DFT results

When the (11-20) surface of WTiN$_2$ (P3m1) (4.6 Å slab) is calculated with optB88-vdW, the workfunction is 3.92 eV.
When the (100) surface of Ni$_2$NbSi$_2$ (I4/mmm) (3.6 Å slab) is calculated with DFT (PBEsol), the workfunction is 4.62 eV.
We ran DFT-LDA on the (110) surface of Cr$_2$WTiN$_2$ (P4mm) (6.2 Å slab) and found that its workfunction is 4.37 eV.
When the (110) surface of NiCo$_2$Fe (P4mm) (7.0 Å slab) is calculated with HISS (remark: doubtful), the workfunction is 4.12 eV.
When the (110) surface of Ti$_2$HfC$_2$N (I4mm) (6.6 Å slab) is calculated with optB88-vdW, the workfunction is 3.87 eV.
We ran DFT (PBEsol) on the (010) surface of Ir$_2$Ti (Cmmm) (5.9 Å slab) and found that its workfunction is 5.11 eV.
When the (001) surface of SnIn (Pmmn) (13.4 Å slab) is calculated with DFT (PBEsol) (remark: doubtful), the workfunction is 4.07 eV.
When the (100) surface of Cu$_2$AgNi (I4/mmm) (5.6 Å slab) is calculated with DFT (r2SCAN) (remark: doubtful), the workfunction is 4.59 eV.
When the (001) surface of YbPdZn (Pnma) (15.6 Å film) is calculated with DFT (PBEsol), the workfunction is 2.93 eV.
We ran MS-PBEl on the (100) surface of AuAsTe (P-1) (11.8 Å slab) and found that its workfunction is 4.69 eV.
When a slab cut parallel to the (110) plane of AgAuSc (thickness of about 7 Å, with substitution of the outermost Ag by Cu) is calculated with AM05, the workfunction is 3.44 eV.
We ran DFT-LDA on the (10-10) surface of VCaGe$_3$ (P6$_3$/mmc) (5.3 Å slab) and found that its workfunction is 4.04 eV.
We ran hybrid DFT (HSE06) on the (010) surface of In2Sn5 (Immm) (11.2 Å film) and found that its workfunction is 4.12 eV.
When a (110) film of Y2ZnIn (about 8 Å thick, with Cd for the outermost In) is calculated with DFT (PBEsol), the workfunction is 3.71 eV.
We ran DFT (PBEsol) on the (11-20) surface of Rh$_2$SrO$_6$ (P-31m) (10.4 Å slab) (remark: doubtful) and found that its workfunction is 5.68 eV.
When the (100) surface of GdSr$_2$O$_4$ (Pbam) (12.2 Å slab) is calculated with DFT (r2SCAN), the workfunction is 5.20 eV.